Simulation summary

amorphous In-Ga-Zn-O (In:Ga:Zn = 1:4:1), O atom (bonded to 1 In, 2 Ga and 1 Zn at 1.84 to 2.34 Å), defect-free quenched configuration #5 / DFT-r2SCAN (remark: such values missed their lab check; a learned potential made the glass) / ¹⁷O quadrupolar coupling constant C_Q -2.56 MHz / asymmetry parameter of the nuclear quadrupole interaction 0.74
amorphous In-Zn mixed oxide with a molar In-to-Zn ratio of 1:3, O atom (bonded to 4 Zn; 3.80 Å from the defect) at interstitial H (charge -1; as a hydroxyl; nearest metals In at 2.6 Å, Zn at 2.7 Å, In at 2.7 Å, Zn at 2.9 Å and Zn at 2.9 Å) / HSE06 on r2SCAN geometries (remark: such values missed their lab check; a learned potential made the glass; it may ionize in a larger cell; metals trap two of the electrons, and in HSE06 such forms are almost never as stable as charge +1; includes a lasting rearrangement of the glass) / ¹⁷O quadrupolar coupling constant C_Q 2.42 MHz
amorphous Ga-Zn oxide (Ga:Zn = 1:5), O atom (bonded to 5 Zn; 3.15 Å from the defect) at an O vacancy with one H 2.1 Å away (charge -1; as H on metal; the missing O was bonded to 1 Ga and 2 Zn; the metals nearest to the vacant site are Ga at 1.4 Å, Zn at 1.7 Å, Zn at 1.7 Å, Zn at 2.9 Å and Ga at 3.2 Å) / LAK on r2SCAN geometries (remark: such values missed their lab check; a learned potential made the glass; metals trap two of the electrons, and in HSE06 such forms are almost never as stable as charge +1) / ¹⁷O quadrupolar coupling constant C_Q -1.11 MHz
a-In₂O₃, O atom (bonded to 4 In; 2.76 Å from the defect) at interstitial H (charge -1; as a hydroxyl; nearest metals In at 2.4 Å, In at 2.5 Å, In at 2.7 Å, In at 2.9 Å and In at 2.9 Å) / HSE06 on r2SCAN geometries (remark: such values missed their lab check; a learned potential made the glass; it may ionize in a larger cell; metals trap two of the electrons, and in HSE06 such forms are almost never as stable as charge +1; includes a lasting rearrangement of the glass) / ¹⁷O quadrupolar coupling constant C_Q -1.44 MHz
amorphous In-Ga-Zn oxide (In:Ga:Zn = 2:1:1), O atom (bonded to 2 In and 1 Zn; 3.85 Å from the defect) at an O vacancy with one H 2.3 Å away (charge -1; as H on metal; the missing O was bonded to 1 In and 2 Ga; the metals nearest to the vacant site are Ga at 1.7 Å, In at 1.7 Å, Ga at 2.2 Å, Zn at 3.2 Å and In at 3.2 Å) / DFT-r2SCAN (remark: such values missed their lab check; a learned potential made the glass; it may ionize in a larger cell; metals trap two of the electrons, and in HSE06 such forms are almost never as stable as charge +1) / ¹⁷O quadrupolar coupling constant C_Q 4.61 MHz / asymmetry parameter of the nuclear quadrupole interaction 0.36
amorphous In-Ga-Zn-O (In:Ga:Zn = 1:3:6), O atom (bonded to 2 In and 2 Zn; 3.38 Å from the defect) at an O vacancy (charge +2; the missing O was bonded to 1 Ga and 3 Zn; nearest metals Zn at 2.0 Å, Zn at 2.0 Å, Ga at 2.2 Å, Zn at 2.8 Å and Ga at 3.0 Å) / DFT-r2SCAN (remark: such values missed their lab check; a learned potential made the glass; includes a lasting rearrangement of the glass) / ¹⁷O quadrupolar coupling constant C_Q 1.38 MHz / asymmetry parameter of the nuclear quadrupole interaction 0.71
amorphous Ga-Zn mixed oxide with a molar Ga-to-Zn ratio of 2:1, O atom (bonded to 2 Ga and 1 Zn; 2.77 Å from the defect) at interstitial H (charge -1; as a hydroxyl; nearest metals Zn at 2.3 Å, Ga at 2.4 Å, Zn at 2.9 Å, Ga at 2.9 Å and Ga at 3.1 Å) / LAK on r2SCAN geometries (remark: such values missed their lab check; a learned potential made the glass; metals trap two of the electrons; includes a lasting rearrangement of the glass) / ¹⁷O quadrupolar coupling constant C_Q 4.74 MHz
amorphous In-Ga mixed oxide with a molar In-to-Ga ratio of 1:5, O atom (bonded to 1 In and 2 Ga; 3.87 Å from the defect) at an O vacancy holding one H (charge -1; as H on metal; the missing O was bonded to 1 In and 2 Ga; nearest metals Ga at 1.7 Å, In at 1.8 Å, Ga at 2.2 Å, Ga at 3.2 Å and Ga at 3.3 Å) / HSE06 on r2SCAN geometries (remark: such values missed their lab check; a learned potential made the glass; metals trap two of the electrons, and in HSE06 such forms are almost never as stable as charge +1; the sign means little, as η is near 1) / ¹⁷O quadrupolar coupling constant C_Q -5.27 MHz
amorphous In-Ga mixed oxide with a molar In-to-Ga ratio of 3:1, O atom (bonded to 1 In and 2 Ga; 2.84 Å from the defect) at an O vacancy with one H 3.6 Å away (charge -1; as H on metal; the missing O was bonded to 3 In and 1 Ga; the metals nearest to the vacant site are Ga at 1.3 Å, In at 1.7 Å, In at 2.6 Å, In at 2.6 Å and In at 3.7 Å) / HSE06 on r2SCAN geometries (remark: such values missed their lab check; a learned potential made the glass; metals trap two of the electrons, and in HSE06 such forms are almost never as stable as charge +1) / ¹⁷O quadrupolar coupling constant C_Q 5.88 MHz
amorphous In-Ga-Zn oxide (In:Ga:Zn = 1:2:1), O atom (bonded to 1 In and 2 Ga; 3.23 Å from the defect) at an O vacancy (charge +2; the missing O was bonded to 1 In and 2 Ga; nearest metals Ga at 2.0 Å, In at 2.4 Å, Ga at 3.0 Å, Ga at 3.1 Å and Ga at 3.2 Å) / DFT-r2SCAN (remark: such values missed their lab check; a learned potential made the glass) / ¹⁷O quadrupolar coupling constant C_Q 4.16 MHz / asymmetry parameter of the nuclear quadrupole interaction 0.59
amorphous In-Ga mixed oxide with a molar In-to-Ga ratio of 1:2, O atom (bonded to 3 Ga at 1.86 to 1.95 Å), defect-free quenched configuration #6 / DFT-r2SCAN (remark: such values missed their lab check; a learned potential made the glass) / ¹⁷O quadrupolar coupling constant C_Q 5.89 MHz / asymmetry parameter of the nuclear quadrupole interaction 0.21
amorphous In-Ga-Zn-O (In:Ga:Zn = 3:2:1), O atom (bonded to 2 Ga and 1 Zn; 3.00 Å from the defect) at an O vacancy (charge 0; the missing O was bonded to 1 In, 1 Ga and 2 Zn; nearest metals In at 1.7 Å, Zn at 1.9 Å, Zn at 2.2 Å, Ga at 2.6 Å and In at 3.6 Å) / DFT-r2SCAN (remark: such values missed their lab check; a learned potential made the glass; includes a lasting rearrangement of the glass) / ¹⁷O quadrupolar coupling constant C_Q 5.95 MHz / asymmetry parameter of the nuclear quadrupole interaction 0.12